Calculated properties

Compound, Symmetry, Theory, Volume [Å³ per atom]
monoclinic MgBiAsTe4, C2/m, r²SCAN+rVV10, 31.6
cubic In5AgS8, F-43m, r2SCAN, 23.0